Crystal; Symmetry; System; Theory; Remark; Average electron effective mass [m_e]
trigonal Cd5 Mg1 Se3 Te3; P3m1, trigonal; uniaxial [0001] strain of -1%; PBEsol; -; 0.07
monoclinic ordered WS0.5Se1.5; C2/m, monoclinic; shear strain of +4.5% between the [010] and [100] directions; SCAN; doubtful; 0.51
Ga2AlN3; P3m1; -; GLLB-SC; -; 0.25
rhombohedral Ga1 In1 O3; R32, rhombohedral; -; LDA; -; 0.17
cubic Cl6 Cs1 Rb1 Sb1 Tl1; F-43m, cubic; -; PBEsol; -; 0.22
monoclinic O6 Si2 Ti1; C2, monoclinic; constrained to the Si2GeO6 lattice; PBEsol; doubtful; 4.38
reidite (zirconium silicate); I41/a, tetragonal; (100) biaxial strain, ε = +1%; r2SCAN; doubtful; 3.77
monoclinic Lu1 O7 Si2 Y1; C2, monoclinic; uniaxial [001] strain of +0.8%; TPSS; -; 0.47